compound & space group & system & functional & remark & result \\
\hline
Ti2AgAl3 & Cmmm & +1.5% biaxial strain in the (010) plane & HSE06 & - & theoretical band gap E_g 0.00 eV \\
Ba₂SrRe₂O₈ & R-3m & - & r2SCAN & not the ground state & electron band mass 1.39 m0 \\
PbZn₃TeSSe₂ & Cm & - & PBEsol & - & hole effective mass m_h* harmonically averaged over directions 0.646 m0; isotropic shear modulus μ (Hill approximation) 17.82 GPa; E_VRH 47.30 GPa; highest phonon frequency at q = 0 for the cell used in the calculation 276.0 1/cm; Poisson's ratio ν_H in the Hill approximation 0.328; longitudinal sound velocity v_l (polycrystalline) 3.410 km/s \\
Ta2WSiC4 & P3m1 & -1.6% biaxial strain in the (0001) plane & r2SCAN & without LO-TO splitting & highest-frequency Γ mode without LO–TO splitting 752 1/cm \\
CsRb2LaI6 & R3 & - & PET-MAD-S 1.6+D3(BJ) (machine-learned potential) & without LO-TO splitting & highest-frequency Γ mode without LO–TO splitting 128 1/cm \\
CaSnS₂ & P4/mmm & - & PET-MAD-S 1.6 (machine-learned potential) & - & lowest optical-branch frequency at the BZ center (negative for an imaginary mode) -84.20 1/cm \\
CdSb2PbO6 & R3 & - & PBEsol & - & hole effective mass m_h* harmonically averaged over directions 2.909 m0; isotropic shear modulus μ (Hill approximation) 13.92 GPa; E_VRH 37.27 GPa; elastic stiffness constant C11 104.5 GPa; elastic stiffness constant C12 69.74 GPa \\
AlB₃P₂Sb₂ & Cmm2 & at 3 gigapascals & PET-MAD-S 1.6 (machine-learned potential) & without LO-TO splitting & highest-frequency Γ mode without LO–TO splitting 658 1/cm \\
ordered Al₀.₂₅In₀.₇₅P₀.₅As₀.₂₅Sb₀.₂₅ & P1 & +2% uniaxial deformation along [010] & HISS & without LO-TO splitting & highest-frequency Γ mode without LO–TO splitting 414 1/cm \\
KPt2As2 & I4/mmm & - & r2SCAN & - & mean density of states in a window of roughly ±0.2 eV centred on E_F 0.434 states/eV per atom; orientationally averaged unscreened plasma frequency 5.155 eV; in-plane Drude plasma frequency 6.243 eV; c-axis Drude plasma frequency 1.325 eV; orientation-averaged ρλ product 13.85 10⁻¹⁶ Ω m²; (ρλ)_ab 9.450 10⁻¹⁶ Ω m² \\
Cs₂Li₄BrCl₅ & I-42m & - & HSE06 & - & theoretical band gap E_g 6.63 eV \\
TiSnS₂Se₂ & Pm & at 6 gigapascals & LDA & - & mean density of states in a window of roughly ±0.2 eV centred on E_F 0.276 states/eV per atom \\